Q: What does DFT-r2SCAN give for PtNiRh4La2B2 in I4/mmm?
A: The density of states within about 0.2 eV of the Fermi level is 0.135 states/eV per atom.